First-principles data

quartz (SiO₂) (P3₂21, No. 154), C-Ge pair (C_Si–Ge_Si), charge -1, spin 1/2, about C1 symmetry, nucleus: O with 1 C at 1.32 Å and 1 Ge at 2.00 Å, 2.0 Å from the atom with the most spin by HSE06 (remark: this charge is never the stable one) -> isotropic ¹⁷O hyperfine coupling a -140 MHz, axial ¹⁷O hyperfine coupling b (A∥ = a + 2b) -32.4 MHz, quadrupole coupling eQVzz/h of ¹⁷O -9.16 MHz, field-gradient asymmetry η 0.57, net spin on the atom (in its Voronoi cell) 0.186 electrons, net s spin on the atom (in its PAW sphere) 0.016 electrons
amorphous In-Ga oxide (In:Ga = 1:2), O atom (bonded to 1 In and 2 Ga at 1.87 to 2.06 Å), defect-free, quenched sample 1 by HSE06 on r2SCAN geometries (remark: such values missed their lab check; a learned potential made the glass) -> quadrupole coupling C_Q of ¹⁷O 4.67 MHz
amorphous indium gallium zinc oxide with an atomic ratio of In:Ga:Zn = 1:2:1, Ga atom (bonded to 4 O; 3.66 Å from the defect) at interstitial H (charge +1; as a hydroxyl; nearest metals Ga at 2.3 Å, Zn at 2.4 Å, Ga at 2.5 Å, Zn at 2.7 Å and Ga at 2.9 Å) by r2SCAN (remark: not checked against measurements; a learned potential made the glass; without the cell's charged background, about 0.2 eV higher per unit of positive charge; with the core hole its sign may differ) -> initial-state Ga 1s binding-energy shift (relative to its element's mean in the defect-free film) 0.24 eV, initial-state Ga 1s binding-energy shift (relative to the same atom without the defect) 0.03 eV
splitting of chemisorbed SiBr₂Cl into adsorbed SiBrCl and a bromine adatom on Si-terminated C54-type TiSi₂(111) by harmonic transition-state theory on r2SCAN+rVV10//rev-vdW-DF2 (remark: the same calculation in rev-vdW-DF2 missed its lab check on barriers) -> log10 of the forward rate constant in s⁻¹ (200 °C) 11.1, log10 of the forward rate constant in s⁻¹ (300 °C) 11.4, log10 of the forward rate constant in s⁻¹ (400 °C) 11.5, log10 of the backward rate constant in s⁻¹ (300 °C, per site at unit coverages) 10.5